crystal  system  method  remark  result
Si(111), with one H on each top Si atom, then modified (added HF: 3.5 per nm²)  recoil ejection of H from the surface, kick along the outward normal to the H atom, which has 1 H-Si bond to the surface and is outermost, 1.15 nm² cell at 0 K, one trajectory after a recoil of 4.511 eV  r²SCAN molecular dynamics  -  gain in potential energy (at 1.87 fs) 0.63 eV; gain in potential energy (at 4.01 fs) 1.87 eV; gain in potential energy (at 6.72 fs) 2.95 eV; gain in potential energy (at 10.25 fs) 3.46 eV; gain in potential energy (at 16.19 fs) 3.81 eV
hydroxylated monoclinic HfO2(-111) with 2.3 terminal OH and 2.3 bridging OH per nm²  recoil ejection of O from the surface, outward normal impulse on the oxygen atom, bound to the surface via 3 hafnium neighbors and recessed 1.75 Å from the highest atom, recoil energy 10.97 eV, one trajectory in a 1.31 nm² cell at 0 K  r²SCAN molecular dynamics  -  gain in potential energy (at 4.77 fs) 1.26 eV; gain in potential energy (at 10.07 fs) 3.95 eV; gain in potential energy (at 15.37 fs) 6.13 eV; gain in potential energy (at 23.38 fs) 7.79 eV; gain in potential energy (at 32.38 fs) 8.58 eV; gain in potential energy (at 42.88 fs) 9.01 eV
adsorbate-free amorphous Al2O3  recoil ejection of O from the surface, outward normal impulse on the oxygen atom, bound to the surface via 3 aluminum neighbors and recessed 0.71 Å from the highest atom, recoil energy 12.44 eV, one trajectory in a 1.11 nm² cell at 0 K  r²SCAN molecular dynamics  a learned potential made the glass  gain in potential energy (at 50.77 fs) 9.71 eV; gain in potential energy (at 64.24 fs) 9.71 eV
α-quartz SiO2(0001) with 9.7 geminal silanols per nm², after adding 5.6 HCl per nm²  one impact of a neutral 25 eV Ar atom, incident along the normal, on a line that passes 1.41 Å from Cl 2.6 Å above the top and 1.92 Å from H 2.7 Å above the top, slab at 0 K, depths below the host's highest atom, negative above it  r²SCAN molecular dynamics  the total energy wasn't well conserved; one trajectory, not a mean  gain in potential energy (at 34 fs) 1.37 eV; gain in potential energy (at 41.3 fs) 0.86 eV; gain in potential energy (at 86.8 fs) 8.70 eV; gain in potential energy (at 234.8 fs) 9.30 eV; gain in potential energy (at 341.4 fs) 6.91 eV; gain in potential energy (at 467.9 fs) 4.82 eV
Si0.5Ge0.5(100) with OH on each dimer's Si and H on its Ge, alternating sides along the row  recoil ejection of Si(OH) from the surface, 7.605 eV of recoil energy imparted along the outward normal to the entire Si(OH) moiety, attached via 3 Si–Ge bonds with its Si lying 2.10 Å beneath the topmost atom, 1.22 nm² simulation cell, 0 K, single run  r²SCAN molecular dynamics  -  gain in potential energy (at 10.3 fs) 1.15 eV; gain in potential energy (at 19.3 fs) 2.78 eV; gain in potential energy (at 32.8 fs) 4.39 eV; gain in potential energy (at 47.8 fs) 4.83 eV; gain in potential energy (at 64.3 fs) 4.98 eV; gain in potential energy (at 83.8 fs) 5.27 eV
initially bare MgO(100) surface with O replaced by 2 F (5.7 per nm²)  recoil ejection of F from the surface, one trajectory with 10.26 eV imparted along the outward normal to the topmost atom, F, held to the surface by 3 F-Mg bonds, 1.41 nm² surface cell at 0 K  r²SCAN molecular dynamics  the fragment may still share charge with the slab where its flight was stopped  gain in potential energy (at 5.31 fs) 0.33 eV; gain in potential energy (at 10.78 fs) 1.19 eV; gain in potential energy (at 15.6 fs) 2.09 eV; gain in potential energy (at 21.82 fs) 3.15 eV; gain in potential energy (at 28.63 fs) 4.15 eV; gain in potential energy (at 34.81 fs) 4.97 eV
initially bare Al(111), then modified (added F: 7.3 per nm²)  recoil ejection of AlF from the surface, kick along the outward normal to the group AlF as a whole, which has 3 Al-F bonds to the surface and whose Al lies 1.58 Å below the highest atom, 0.83 nm² cell at 0 K, one trajectory after a recoil of 9.413 eV  r²SCAN molecular dynamics  -  gain in potential energy (at 8.52 fs) 1.70 eV; gain in potential energy (at 19.58 fs) 4.43 eV; gain in potential energy (at 32.18 fs) 6.18 eV; gain in potential energy (at 53.89 fs) 4.77 eV; gain in potential energy (at 78.13 fs) 6.33 eV; gain in potential energy (at 104.22 fs) 5.27 eV
amorphous Si3N4 bearing NH2 and NH, reconstructed and then loaded with 6.9 HF per square nanometre  recoil ejection of SiF2(NH2)(NH3) from the surface, kick along the outward normal to the group fragment of 1 Si, 2 F, 2 N and 5 H as a whole, which has 1 Si-N bond to the surface and whose Si lies 1.24 Å below the highest atom, 1.16 nm² cell at 0 K, one trajectory after a recoil of 7.98 eV  r²SCAN molecular dynamics  may be off, as the trajectory didn't conserve energy well; a learned potential made the glass  gain in potential energy (at 13.3 fs) 1.16 eV; gain in potential energy (at 29.8 fs) 2.63 eV; gain in potential energy (at 49.3 fs) 4.10 eV; gain in potential energy (at 79.3 fs) 5.35 eV; gain in potential energy (at 147.06 fs) 5.02 eV; gain in potential energy (at 243.02 fs) 5.22 eV
single-layer MoS2  one impact of a neutral 50 eV Ar atom, target at 0 K, bombarded at 55° to the normal, line of incidence 1.18 and 1.53 Å from two S atoms in the top surface plane, depth zero at the highest host atom, negative on the vacuum side  r²SCAN molecular dynamics  one trajectory, not a mean  gain in potential energy (at 26.5 fs) 10.85 eV; gain in potential energy (at 27.5 fs) 11.15 eV; gain in potential energy (at 41.7 fs) 16.23 eV; gain in potential energy (at 58.2 fs) 10.66 eV; gain in potential energy (at 80 fs) 10.51 eV; gain in potential energy (at 96 fs) 12.54 eV
clean (110)-oriented tungsten surface  one impact of a neutral 25 eV Ne atom, launched straight down at a 0 K slab, toward a spot 0.1 Å from the highest W atom, on a line 0.10 Å from a top W and 1.48 Å from another W 2.1 Å below the top, depths counted down from the highest host atom, negative values lying above it  r²SCAN molecular dynamics  one trajectory, not a mean  gain in potential energy (at 0.8 fs) -0.02 eV; gain in potential energy (at 5 fs) 0.00 eV; gain in potential energy (at 9.3 fs) 0.20 eV; gain in potential energy (at 13.5 fs) 2.31 eV; gain in potential energy (at 19.1 fs) 22.75 eV; gain in potential energy (at 21.7 fs) 10.01 eV
surface obtained by adding 7.6 F atoms per nm² to bare Mo(100)  recoil ejection of MoF from the surface, single trajectory, E_recoil = 7.767 eV, whole-group kick of MoF (shared ligands counted) outward along the surface normal, 8 Mo-Mo + 1 F-Mo anchoring bonds, Mo depth 1.60 Å below the highest atom, 0.79 nm² cell at 0 K  r²SCAN molecular dynamics  -  gain in potential energy (at 174.03 fs) 6.41 eV; gain in potential energy (at 219.8 fs) 6.53 eV
wurtzite-phase ZnO (10-10), bare prior to replacing O with 2 F (6.0 per square nanometre)  recoil ejection of ZnF from the surface, E_kick = 12.09 eV away from the surface along its normal, on ZnF as a whole incl. bridging ligands, single run, 1 Zn-O, 2 Zn-F and 1 F-Zn anchoring bonds, Zn 0.75 Å below the topmost atom, 1.34 nm² cell, 0 K  r²SCAN molecular dynamics  may be off, as the trajectory didn't conserve energy well  gain in potential energy (at 95.9 fs) 6.38 eV; gain in potential energy (at 121.77 fs) 7.10 eV; gain in potential energy (at 156.18 fs) 7.60 eV
initially bare Cu(111) after adding 9.1 Cl per nm²  one impact of a neutral 35 eV Ar atom, normal incidence, impact parameters 0.84 Å to Cl (1.6 Å above the surface) and 0.17 Å to Cu (0.4 Å below), slab at 0 K, depth measured from the topmost host atom, positive inward  r²SCAN molecular dynamics  one trajectory, not a mean  gain in potential energy (at 1 fs) -0.01 eV; gain in potential energy (at 6 fs) 0.07 eV; gain in potential energy (at 11 fs) 0.97 eV; gain in potential energy (at 16.2 fs) 5.54 eV; gain in potential energy (at 22.2 fs) 13.01 eV; gain in potential energy (at 29.8 fs) 9.21 eV
bare Ru(10-10)  recoil ejection of Ru from the surface, kick 25° from the outward normal at a random open azimuth to the Ru atom, which has 8 Ru-Ru bonds to the surface and is outermost, 0.92 nm² cell at 0 K, one trajectory after a recoil of 11.24 eV  r²SCAN molecular dynamics  -  gain in potential energy (at 128.13 fs) 7.24 eV; gain in potential energy (at 162.59 fs) 7.49 eV; gain in potential energy (at 201.72 fs) 7.53 eV
bare cubic TaN(100)  recoil ejection of N from the surface, one trajectory, outermost N atom with 5 N-Ta bonds to the surface given 11.22 eV at 50° from the outward surface normal, random unshadowed azimuth, cell area 0.77 nm², T = 0 K  r²SCAN molecular dynamics  -  gain in potential energy (at 6.67 fs) 1.42 eV; gain in potential energy (at 13.05 fs) 2.52 eV; gain in potential energy (at 19.12 fs) 3.96 eV; gain in potential energy (at 28.3 fs) 6.24 eV; gain in potential energy (at 39.39 fs) 7.34 eV; gain in potential energy (at 55.92 fs) 7.41 eV
clean (111)-oriented iridium surface  recoil ejection of Ir from the surface, 12.25 eV recoil of the topmost Ir atom (9 Ir-Ir bonds to the surface) at 25° to the outward normal, random open azimuth, 0.76 nm² supercell, 0 K, one trajectory  r²SCAN molecular dynamics  -  gain in potential energy (at 162.77 fs) 8.41 eV; gain in potential energy (at 217.99 fs) 9.07 eV; gain in potential energy (at 305.66 fs) 9.14 eV
single-layer WSe2  one impact of a neutral 25 eV Ar atom, normal incidence, on a line 1.12 Å from Se at the top and 1.16 Å from W 1.7 Å below the top, slab at 0 K, depth measured down from the highest host atom, negative above it  r²SCAN molecular dynamics  one trajectory, not a mean  gain in potential energy (at 459.4 fs) 8.61 eV